Relaxed structures from a DFT study of interstitial F at the coincidence interface of Si-terminated NiSi2(111) with Ta-terminated WC-type TaN(0001)

They can include metastable forms and reference structures, such as a clean host or a free molecule. Learned potentials proposed many of the starting structures, and made any amorphous part.

A periodic cell (FN36Ni35Si70Ta48), relaxed in r2SCAN with the first 45 atoms held:
190
Lattice="9.52 3.2978 0 -7.616 6.5957 0 0 0 26.9676" pbc="T T T"
Si 3.81 4.396 0.139
N -1.902 5.495 21.661
N 4.791 1.666 21.769
N 1.925 2.19 21.811
N -0.964 2.732 21.757
N 6.663 3.867 21.811
N 0.955 4.912 21.769
N -4.764 6.065 21.757
N -7.614 6.595 21.839
N 5.684 6.611 21.769
N 2.842 7.132 21.811
N 0.023 7.69 21.757
N 3.81 4.396 21.869
Ta -2.245 3.911 23.131
Ta -0.358 5.991 23.131
Ta -3.103 6.585 23.131
Ta 6.404 2.234 23.228
Ta 0.64 3.231 23.228
Ta 4.386 7.724 23.228
Ta -1.256 1.156 23.312
Ta -5.983 7.106 23.312
Ta 1.533 8.225 23.312
Ta 3.572 2.708 23.351
Ta 5.392 5.034 23.351
Ta 2.467 5.447 23.351
Si -1.953 3.098 25.421
Si 5.538 3.337 25.393
Si 2.029 3.43 25.393
Si 3.864 6.422 25.393
Si -7.614 6.595 25.382
Si -3.953 6.738 25.421
Si 0.2 6.65 25.421
Ni -1.902 5.495 25.767
Ni 0.037 2.178 26.053
Ni -5.744 5.476 26.053
Ni 0.002 8.833 26.053
Ni 3.757 2.24 26.371
Ni 5.704 5.428 26.371
Ni 1.97 5.52 26.371
Si -3.798 4.416 26.811
Si -0.019 4.393 26.811
Si -1.889 7.677 26.811
Si 1.878 1.098 26.934
Si 7.633 4.372 26.934
Si 1.92 7.719 26.934
Si -1.907 5.497 1.296
Si -0.006 2.194 1.437
Si -5.719 5.501 1.436
Si -0.001 8.794 1.435
Si 3.797 2.218 1.628
Si 1.919 5.492 1.627
Si 5.696 5.481 1.627
Ni -3.808 4.448 2.23
Ni -0.052 4.376 2.234
Ni -1.868 7.666 2.237
Ni 1.865 1.079 2.302
Ni 7.648 4.375 2.301
Ni 1.896 7.738 2.297
Ni 3.805 4.399 2.452
Si -1.935 3.298 3.044
Si -3.801 6.616 3.049
Si 0.007 6.574 3.046
Si 1.87 3.291 3.069
Si 5.73 3.276 3.071
Si 9.516 3.298 3.119
Si 3.809 6.629 3.065
Si 1.885 1.093 4.629
Si -3.82 4.437 4.581
Si -0.042 4.377 4.584
Si 7.623 4.389 4.628
Si -1.881 7.676 4.588
Si 1.891 7.712 4.623
Si 3.801 4.4 4.702
Ni -1.965 3.293 5.376
Ni 1.875 3.299 5.386
Ni 5.719 3.282 5.392
Ni -3.8 6.636 5.388
Ni 0.018 6.556 5.38
Ni 3.8 6.624 5.38
Ni 9.516 3.298 5.465
Si -0.035 2.231 6.153
Si 3.795 2.219 6.196
Si -5.685 5.504 6.174
Si -1.913 5.495 6.176
Si 1.915 5.49 6.201
Si 5.674 5.491 6.195
Si -0.016 8.757 6.161
Si -1.957 3.322 7.728
Si 1.884 3.32 7.727
Si 5.688 3.281 7.733
Si -3.784 6.605 7.742
Si -0.008 6.559 7.734
Si 3.806 6.604 7.721
Si 9.515 3.296 7.761
Ni -0.025 2.262 8.433
Ni -0.045 8.757 8.449
Ni 3.797 2.227 8.527
Ni -5.665 5.472 8.474
Ni -1.907 5.496 8.467
Ni 1.925 5.48 8.535
Ni 5.641 5.494 8.525
Si 7.6 4.408 9.129
Si 1.873 1.091 9.168
Si 1.895 7.708 9.193
Si -3.721 4.418 9.444
Si 3.788 4.386 9.413
Si -0.057 4.472 9.434
Si -1.941 7.619 9.407
Si -0.014 2.261 10.727
Si -0.064 8.791 10.749
Si -5.671 5.454 10.792
Si 3.785 2.211 10.876
Si 1.909 5.491 10.894
Si 5.645 5.506 10.888
Ni 7.58 4.394 11.338
Ni 1.784 1.062 11.393
Ni 1.915 7.772 11.428
Ni -3.811 4.339 11.816
Ni 3.772 4.338 11.841
Ni 0.116 4.398 11.808
Ni -1.962 7.762 11.765
Si 9.361 3.38 12.221
Si -4.059 6.681 12.288
Si -1.689 3.009 12.38
Si 5.809 3.382 12.417
Si 3.742 6.548 12.365
Si 0.145 6.889 12.369
Si 1.925 3.063 12.479
Si -1.874 5.493 12.462
F -6.239 5.523 13.741
Ta 1.678 0.836 14.377
Ta 8.229 4.372 14.432
Ta 2.553 5.471 14.543
Ta 1.444 8.172 14.47
Ta 3.575 2.826 14.555
Ta 0.557 3.365 14.583
Ta -2.274 3.839 14.63
Ta 5.393 4.919 14.579
Ta -0.322 5.981 14.632
Ta -3.139 6.636 14.602
Ta 4.577 7.555 14.609
Ta -1.281 8.746 14.58
N -0.005 0.012 15.907
N 1.916 2.241 15.977
N -0.972 2.729 16.026
N 6.657 3.83 16.002
N 3.814 4.411 16.046
N -4.748 6.071 15.988
N 2.869 7.125 15.983
N 0.027 7.678 16.026
N 4.765 1.665 16.056
N 0.972 4.943 16.066
N -1.908 5.488 16.081
N 5.713 6.565 16.091
Ta 1.586 0.554 17.398
Ta 8.258 4.386 17.422
Ta 1.6 8.249 17.422
Ta 3.493 2.755 17.465
Ta 0.637 3.293 17.458
Ta -2.219 3.836 17.478
Ta -5.08 4.404 17.456
Ta 5.401 4.935 17.48
Ta 2.545 5.497 17.465
Ta -0.311 6.041 17.474
Ta -3.176 6.6 17.459
Ta -1.261 8.792 17.462
N 4.762 1.661 18.903
N 1.91 2.191 18.897
N -0.944 2.73 18.896
N 6.674 3.848 18.908
N 3.811 4.397 18.925
N 0.967 4.939 18.906
N -1.904 5.494 18.89
N -4.773 6.053 18.884
N -7.609 6.595 18.881
N 5.702 6.588 18.909
N 2.853 7.147 18.902
N 0.017 7.702 18.894
Ta 0.644 3.282 20.349
Ta -2.226 3.836 20.319
Ta -0.303 6.043 20.318
Ta -3.176 6.606 20.314
Ta 4.43 7.697 20.348
Ta 1.586 0.552 20.352
Ta 6.359 2.208 20.35
Ta 3.498 2.753 20.381
Ta 8.254 4.39 20.359
Ta 5.39 4.946 20.386
Ta 2.544 5.489 20.383
Ta 1.595 8.246 20.358

A periodic cell (FN36Ni35Si70Ta48), relaxed in r2SCAN with the first 45 atoms held:
190
Lattice="9.52 3.2978 0 -7.616 6.5957 0 0 0 26.9676" pbc="T T T"
Si 3.81 4.396 0.139
N -1.902 5.495 21.661
N 4.791 1.666 21.769
N 1.925 2.19 21.811
N -0.964 2.732 21.757
N 6.663 3.867 21.811
N 0.955 4.912 21.769
N -4.764 6.065 21.757
N -7.614 6.595 21.839
N 5.684 6.611 21.769
N 2.842 7.132 21.811
N 0.023 7.69 21.757
N 3.81 4.396 21.869
Ta -2.245 3.911 23.131
Ta -0.358 5.991 23.131
Ta -3.103 6.585 23.131
Ta 6.404 2.234 23.228
Ta 0.64 3.231 23.228
Ta 4.386 7.724 23.228
Ta -1.256 1.156 23.312
Ta -5.983 7.106 23.312
Ta 1.533 8.225 23.312
Ta 3.572 2.708 23.351
Ta 5.392 5.034 23.351
Ta 2.467 5.447 23.351
Si -1.953 3.098 25.421
Si 5.538 3.337 25.393
Si 2.029 3.43 25.393
Si 3.864 6.422 25.393
Si -7.614 6.595 25.382
Si -3.953 6.738 25.421
Si 0.2 6.65 25.421
Ni -1.902 5.495 25.767
Ni 0.037 2.178 26.053
Ni -5.744 5.476 26.053
Ni 0.002 8.833 26.053
Ni 3.757 2.24 26.371
Ni 5.704 5.428 26.371
Ni 1.97 5.52 26.371
Si -3.798 4.416 26.811
Si -0.019 4.393 26.811
Si -1.889 7.677 26.811
Si 1.878 1.098 26.934
Si 7.633 4.372 26.934
Si 1.92 7.719 26.934
Si -1.913 5.473 1.284
Si -0.013 2.164 1.427
Si -5.726 5.469 1.427
Si -0.009 8.762 1.429
Si 3.786 2.185 1.617
Si 5.691 5.446 1.621
Si 1.911 5.454 1.617
Ni -0.059 4.342 2.217
Ni -3.811 4.415 2.204
Ni -1.886 7.632 2.221
Ni 1.853 1.04 2.282
Ni 7.645 4.339 2.292
Ni 1.888 7.688 2.28
Ni 3.796 4.362 2.439
Si 1.86 3.247 3.036
Si 5.722 3.235 3.044
Si -1.944 3.261 3.013
Si -0.012 6.537 3.014
Si -3.818 6.571 3.025
Si 3.81 6.593 3.034
Si 1.893 9.838 3.086
Si -3.829 4.373 4.545
Si 1.856 1.013 4.598
Si -0.064 4.312 4.557
Si 7.612 4.313 4.604
Si -1.918 7.612 4.564
Si 1.876 7.621 4.592
Si 3.785 4.328 4.679
Ni -1.979 3.223 5.334
Ni 1.849 3.219 5.34
Ni -0.029 6.49 5.337
Ni 3.811 6.557 5.339
Ni 5.703 3.215 5.353
Ni -3.843 6.556 5.354
Ni 1.882 9.776 5.415
Si -0.059 2.12 6.063
Si 3.778 2.14 6.14
Si -1.956 5.42 6.136
Si 1.897 5.429 6.078
Si -0.045 8.68 6.128
Si -5.71 5.413 6.177
Si 5.673 5.412 6.159
Si -1.974 3.215 7.678
Si 1.846 3.207 7.661
Si 5.66 3.192 7.684
Si -3.849 6.501 7.706
Si -0.078 6.465 7.682
Si 3.823 6.506 7.678
Si 1.866 9.744 7.711
Ni -0.058 2.08 8.305
Ni 1.911 5.41 8.339
Ni 3.765 2.137 8.441
Ni -1.983 5.394 8.426
Ni -0.105 8.658 8.409
Ni -5.719 5.344 8.512
Ni 5.666 5.385 8.485
Si 1.857 0.998 9.123
Si -0.068 4.286 9.161
Si 7.594 4.301 9.161
Si 1.815 7.582 9.193
Si 3.797 4.283 9.308
Si -2.041 7.512 9.407
Si -3.756 4.279 9.486
Si -0.008 1.977 10.621
Si 1.894 5.33 10.57
Si -0.147 8.692 10.646
Si 3.673 2.113 10.814
Si -5.743 5.21 10.831
Si 5.712 5.383 10.848
Ni 1.795 0.823 11.325
Ni 0.089 4.086 11.354
Ni 7.591 4.218 11.408
Ni 1.756 7.602 11.463
Ni 3.815 4.351 11.632
Ni -2.156 7.591 11.743
Ni -3.899 4.098 11.948
Si 1.862 9.817 12.344
Si -1.51 2.879 12.423
Si 5.701 3.262 12.37
Si -1.675 5.36 12.386
Si -4.194 6.358 12.372
Si 3.529 6.479 12.479
Si 1.107 5.474 12.722
Si -0.158 7.511 12.699
F 1.997 2.352 13.266
Ta 8.211 4.405 14.448
Ta 1.617 0.562 14.474
Ta 0.594 3.37 14.497
Ta 5.361 4.976 14.524
Ta 1.61 8.237 14.528
Ta 6.339 2.205 14.624
Ta 3.56 2.786 14.597
Ta -2.278 3.889 14.608
Ta -5.045 4.436 14.573
Ta -3.118 6.646 14.606
Ta 2.601 5.503 14.679
Ta -0.328 6.033 14.724
N 0.013 0.007 15.938
N 1.914 2.226 15.973
N -0.949 2.757 15.975
N 6.658 3.879 16.006
N -4.755 6.09 16
N 5.696 6.604 16.043
N 4.754 1.682 16.069
N 3.853 4.379 16.063
N 0.957 4.941 16.069
N -1.914 5.513 16.097
N 2.88 7.166 16.053
N 0.032 7.719 16.068
Ta 1.587 0.566 17.43
Ta -1.261 1.111 17.427
Ta 0.64 3.299 17.446
Ta 6.36 2.217 17.481
Ta 3.495 2.76 17.481
Ta -2.22 3.85 17.464
Ta -5.075 4.413 17.467
Ta 5.407 4.955 17.473
Ta 2.554 5.502 17.501
Ta -0.306 6.056 17.503
Ta -3.175 6.615 17.474
Ta 1.603 8.263 17.462
N 0.006 0.013 18.9
N 4.765 1.669 18.915
N 1.909 2.2 18.904
N -0.944 2.741 18.89
N 6.674 3.864 18.91
N 3.817 4.403 18.936
N 0.968 4.939 18.914
N -1.905 5.501 18.895
N -4.769 6.062 18.897
N 5.707 6.598 18.905
N 2.858 7.154 18.921
N 0.018 7.715 18.912
Ta 0.643 3.286 20.35
Ta -2.225 3.841 20.317
Ta -0.302 6.047 20.326
Ta -3.175 6.61 20.321
Ta 1.587 0.558 20.363
Ta -1.266 1.099 20.362
Ta 6.36 2.215 20.358
Ta 3.499 2.757 20.388
Ta 5.392 4.952 20.387
Ta 2.546 5.492 20.392
Ta 4.433 7.701 20.355
Ta 1.596 8.252 20.372

A periodic cell (N36Ni35Si70Ta48), relaxed in r2SCAN with the first 45 atoms held:
189
Lattice="9.52 3.2978 0 -7.616 6.5957 0 0 0 26.9676" pbc="T T T"
Si 3.81 4.396 0.139
N -1.902 5.495 21.661
N 4.791 1.666 21.769
N 1.925 2.19 21.811
N -0.964 2.732 21.757
N 6.663 3.867 21.811
N 0.955 4.912 21.769
N -4.764 6.065 21.757
N -7.614 6.595 21.839
N 5.684 6.611 21.769
N 2.842 7.132 21.811
N 0.023 7.69 21.757
N 3.81 4.396 21.869
Ta -2.245 3.911 23.131
Ta -0.358 5.991 23.131
Ta -3.103 6.585 23.131
Ta 6.404 2.234 23.228
Ta 0.64 3.231 23.228
Ta 4.386 7.724 23.228
Ta -1.256 1.156 23.312
Ta -5.983 7.106 23.312
Ta 1.533 8.225 23.312
Ta 3.572 2.708 23.351
Ta 5.392 5.034 23.351
Ta 2.467 5.447 23.351
Si -1.953 3.098 25.421
Si 5.538 3.337 25.393
Si 2.029 3.43 25.393
Si 3.864 6.422 25.393
Si -7.614 6.595 25.382
Si -3.953 6.738 25.421
Si 0.2 6.65 25.421
Ni -1.902 5.495 25.767
Ni 0.037 2.178 26.053
Ni -5.744 5.476 26.053
Ni 0.002 8.833 26.053
Ni 3.757 2.24 26.371
Ni 5.704 5.428 26.371
Ni 1.97 5.52 26.371
Si -3.798 4.416 26.811
Si -0.019 4.393 26.811
Si -1.889 7.677 26.811
Si 1.878 1.098 26.934
Si 7.633 4.372 26.934
Si 1.92 7.719 26.934
Si -1.92 5.491 1.288
Si -0.022 2.183 1.432
Si -5.735 5.489 1.431
Si -0.019 8.781 1.433
Si 3.775 2.21 1.623
Si 1.9 5.476 1.619
Si 5.679 5.471 1.624
Ni -3.821 4.442 2.213
Ni -0.07 4.364 2.227
Ni -1.897 7.655 2.226
Ni 1.843 1.063 2.287
Ni 7.629 4.362 2.295
Ni 1.878 7.711 2.279
Ni 3.783 4.392 2.449
Si -1.958 3.285 3.024
Si 1.848 3.272 3.048
Si -3.83 6.602 3.04
Si -0.023 6.564 3.019
Si 3.797 6.624 3.047
Si 5.705 3.261 3.055
Si 1.878 9.865 3.087
Si 1.834 1.058 4.606
Si -3.846 4.425 4.559
Si -0.086 4.355 4.572
Si 7.582 4.357 4.612
Si -1.94 7.658 4.574
Si 1.854 7.667 4.595
Si 3.76 4.383 4.693
Ni -0.047 6.54 5.346
Ni -2.004 3.266 5.351
Ni 1.827 3.263 5.356
Ni 5.669 3.259 5.37
Ni -3.865 6.612 5.379
Ni 3.79 6.623 5.357
Ni 1.852 9.825 5.41
Si -0.084 2.163 6.077
Si -1.976 5.471 6.143
Si 1.878 5.48 6.087
Si -0.073 8.734 6.14
Si 3.746 2.193 6.185
Si -5.739 5.483 6.198
Si 5.641 5.462 6.179
Si -2.022 3.276 7.701
Si 1.811 3.267 7.684
Si 5.609 3.255 7.705
Si -0.107 6.536 7.692
Si -3.875 6.579 7.739
Si 3.791 6.603 7.701
Si 1.825 9.815 7.709
Ni -0.104 2.128 8.318
Ni 1.887 5.484 8.342
Ni -2.004 5.459 8.428
Ni -0.143 8.732 8.427
Ni 3.723 2.205 8.515
Ni -5.758 5.459 8.537
Ni 5.608 5.451 8.507
Si 1.822 1.083 9.234
Si -0.096 4.349 9.173
Si 7.521 4.366 9.18
Si 1.787 7.672 9.188
Si 3.758 4.357 9.376
Si -2.066 7.567 9.423
Si -3.805 4.372 9.48
Si -0.121 2.023 10.589
Si 1.87 5.464 10.563
Si -0.202 8.773 10.675
Si -5.823 5.446 10.845
Si 3.649 2.204 10.907
Si 5.602 5.488 10.889
Ni 0.183 4.077 11.358
Ni 7.491 4.311 11.448
Ni 1.718 1.128 11.51
Ni 1.724 7.709 11.453
Ni 3.712 4.399 11.752
Ni -2.181 7.616 11.763
Ni -4.038 4.285 11.854
Si 5.62 3.278 12.385
Si 9.431 3.31 12.365
Si -1.701 5.344 12.389
Si -4.271 6.546 12.415
Si -1.349 2.891 12.51
Si 3.478 6.593 12.486
Si 1.13 5.468 12.73
Si -0.171 7.489 12.687
Ta 1.619 0.597 14.484
Ta 3.515 2.748 14.514
Ta 0.639 3.307 14.46
Ta 8.225 4.408 14.484
Ta 5.38 4.965 14.522
Ta 1.621 8.228 14.507
Ta -2.28 3.898 14.606
Ta -5.033 4.443 14.568
Ta -3.114 6.638 14.608
Ta -1.268 8.792 14.616
Ta 2.613 5.473 14.664
Ta -0.308 6.011 14.722
N 1.922 2.217 15.982
N -0.939 2.749 15.979
N 6.652 3.868 16.008
N 3.857 4.364 16.043
N -4.741 6.085 16.009
N -7.612 6.593 15.952
N 5.699 6.595 16.047
N 2.887 7.159 16.036
N 4.757 1.666 16.053
N 0.977 4.936 16.066
N -1.901 5.5 16.093
N 0.037 7.708 16.058
Ta 1.591 0.559 17.431
Ta -1.259 1.102 17.432
Ta 0.647 3.292 17.44
Ta 6.361 2.207 17.473
Ta 3.498 2.751 17.462
Ta -2.215 3.841 17.463
Ta -5.071 4.407 17.463
Ta 5.406 4.947 17.466
Ta 2.559 5.496 17.492
Ta -0.298 6.048 17.498
Ta -3.169 6.606 17.471
Ta 1.606 8.256 17.454
N 0.008 0.007 18.9
N 4.766 1.665 18.908
N 1.913 2.197 18.902
N -0.94 2.737 18.889
N 6.674 3.858 18.909
N 3.819 4.396 18.928
N 0.972 4.934 18.911
N -1.9 5.495 18.894
N -4.766 6.057 18.897
N 5.709 6.592 18.904
N 2.861 7.149 18.917
N 0.02 7.709 18.909
Ta 0.646 3.283 20.348
Ta -2.223 3.838 20.316
Ta -0.3 6.044 20.324
Ta -3.173 6.608 20.319
Ta 1.589 0.555 20.362
Ta -1.265 1.096 20.362
Ta 6.36 2.212 20.355
Ta 3.5 2.755 20.383
Ta 5.393 4.949 20.384
Ta 2.548 5.489 20.389
Ta 4.435 7.699 20.352
Ta 1.597 8.248 20.369

A slab (FN36Ni35Si70Ta48), relaxed in r2SCAN with the first 45 atoms held:
190
Lattice="9.52 3.2978 0 -7.616 6.5957 0 0 0 37.73" pbc="T T F"
N -1.901 5.497 13.609
N 4.792 1.668 13.718
N -0.963 2.733 13.705
N 0.956 4.913 13.718
N -4.764 6.067 13.705
N 5.685 6.612 13.718
N 0.023 7.691 13.705
N 0.003 0 13.788
N 1.926 2.192 13.76
N 6.664 3.868 13.76
N 3.811 4.398 13.818
N 2.843 7.133 13.76
Ta -2.244 3.912 15.079
Ta -0.357 5.992 15.079
Ta -3.102 6.586 15.079
Ta 6.405 2.235 15.177
Ta 0.641 3.232 15.177
Ta 4.386 7.726 15.177
Ta -1.255 1.158 15.26
Ta 3.573 2.709 15.299
Ta 5.392 5.036 15.299
Ta 2.468 5.448 15.299
Ta -5.982 7.107 15.26
Ta 1.534 8.226 15.26
Si 0.003 0 17.331
Si 5.538 3.339 17.341
Si 2.03 3.431 17.341
Si 3.864 6.423 17.341
Si -1.952 3.1 17.37
Si -3.952 6.74 17.37
Si 0.2 6.652 17.37
Ni -1.901 5.497 17.716
Ni 0.037 2.179 18.001
Ni -5.744 5.477 18.001
Ni 0.003 8.835 18.001
Ni 3.757 2.242 18.319
Ni 5.705 5.429 18.319
Ni 1.97 5.522 18.319
Si -3.797 4.417 18.76
Si -0.018 4.395 18.76
Si -1.888 7.679 18.76
Si 1.878 1.1 18.882
Si 7.633 4.373 18.882
Si 1.921 7.72 18.882
Si 3.811 4.398 19.055
F 0.959 4.948 5.144
Ta 1.59 0.559 6.511
Ta -1.266 1.107 6.511
Ta 3.515 2.731 6.515
Ta 0.63 3.259 6.508
Ta -2.248 3.837 6.503
Ta 5.39 4.944 6.513
Ta 2.58 5.51 6.512
Ta -0.344 6.074 6.501
Ta -3.167 6.593 6.502
Ta 4.437 7.693 6.508
Ta 1.596 8.275 6.513
Ta -1.26 8.792 6.508
N 0.958 4.946 7.946
N 4.759 1.657 7.978
N 1.902 2.194 7.978
N -0.945 2.74 7.973
N -3.804 3.298 7.978
N 6.666 3.85 7.981
N 3.815 4.405 7.982
N -1.903 5.506 7.964
N -4.76 6.047 7.975
N 2.865 7.143 7.978
N -0.004 7.699 7.972
N 1.906 9.89 7.984
Ta 1.587 0.549 9.405
Ta -1.266 1.097 9.405
Ta 6.348 2.203 9.399
Ta 3.49 2.754 9.407
Ta 0.639 3.296 9.394
Ta -2.216 3.848 9.384
Ta -5.075 4.397 9.399
Ta 5.397 4.949 9.409
Ta 2.543 5.496 9.403
Ta -0.313 6.047 9.381
Ta -3.173 6.601 9.386
Ta 1.589 8.242 9.402
N 4.762 1.661 10.844
N -0.947 2.743 10.842
N 0.962 4.942 10.84
N -1.9 5.498 10.818
N -4.764 6.049 10.842
N 5.708 6.594 10.844
N 0.008 7.699 10.842
N 1.911 2.198 10.858
N 6.666 3.854 10.858
N 3.81 4.399 10.868
N -7.614 6.595 10.861
N 2.854 7.142 10.858
Ta 1.588 0.554 12.316
Ta 6.357 2.21 12.296
Ta 3.499 2.755 12.328
Ta 0.643 3.287 12.295
Ta -2.225 3.841 12.257
Ta 8.251 4.394 12.316
Ta 5.39 4.95 12.329
Ta 2.543 5.49 12.327
Ta -0.304 6.044 12.256
Ta -3.173 6.607 12.257
Ta 4.433 7.697 12.296
Ta 1.593 8.244 12.315
Si -1.898 5.496 20.215
Si 0.004 2.195 20.358
Si -5.707 5.498 20.357
Si 0.009 8.793 20.358
Si 3.806 2.22 20.546
Si 1.933 5.492 20.547
Si 5.703 5.476 20.547
Ni -3.795 4.437 21.149
Ni -1.865 7.666 21.148
Ni 1.877 1.078 21.218
Ni -0.035 4.381 21.15
Ni 7.654 4.377 21.219
Ni 1.909 7.731 21.22
Ni 3.813 4.395 21.387
Si -1.914 3.298 21.971
Si 1.875 3.285 21.998
Si 5.743 3.271 21.999
Si -7.611 6.594 22.035
Si -3.792 6.606 21.969
Si 0.011 6.578 21.97
Si 3.822 6.628 21.999
Si 1.899 1.083 23.548
Si -3.794 4.42 23.506
Si -0.016 4.387 23.506
Si 7.642 4.39 23.549
Si -1.877 7.675 23.505
Si 3.816 4.395 23.644
Si 1.907 7.711 23.55
Ni -1.914 3.294 24.312
Ni 1.879 3.285 24.329
Ni 5.744 3.272 24.329
Ni -3.793 6.609 24.311
Ni 0.017 6.578 24.312
Ni 3.823 6.626 24.329
Ni -7.609 6.593 24.373
Si -0.014 2.197 25.126
Si 3.811 2.2 25.104
Si -5.695 5.51 25.125
Si -1.899 5.494 25.101
Si 1.915 5.494 25.104
Si 5.716 5.489 25.105
Si 0.014 8.773 25.126
Si -1.901 3.295 26.65
Si -3.798 6.595 26.649
Si 0.008 6.587 26.65
Si 1.898 3.291 26.663
Si 5.728 3.284 26.663
Si -7.609 6.592 26.684
Si 3.819 6.604 26.663
Ni 3.812 2.196 27.434
Ni -1.897 5.492 27.433
Ni 1.914 5.493 27.433
Ni 5.719 5.487 27.434
Ni -0.004 2.198 27.455
Ni -5.696 5.5 27.454
Ni 0.01 8.778 27.455
Si 1.908 1.1 28.229
Si -3.797 4.39 28.225
Si 0.006 4.396 28.225
Si 3.814 4.392 28.221
Si 7.619 4.386 28.229
Si -1.901 7.687 28.224
Si 1.918 7.689 28.229
Si 0.006 2.192 29.816
Si 3.817 2.189 29.806
Si -5.698 5.491 29.816
Si -1.893 5.488 29.805
Si 1.915 5.489 29.805
Si 5.723 5.486 29.806
Si 0.011 8.781 29.816
Ni 1.913 1.094 30.512
Ni -3.795 4.386 30.508
Ni 0.011 4.392 30.508
Ni 3.818 4.388 30.505
Ni 7.624 4.386 30.513
Ni -1.897 7.685 30.508
Ni 1.918 7.685 30.511
Si -1.892 3.29 31.225
Si 1.915 3.293 31.221
Si 5.72 3.288 31.22
Si -7.605 6.587 31.225
Si -3.798 6.587 31.225
Si 0.01 6.589 31.225
Si 3.822 6.586 31.219
